## GeSi7 (space group I-42m), +1% biaxial strain in the (001) plane
PET-MAD-S 1.6 (machine-learned potential) results
mean atomic volume: 20.7 Å³ per atom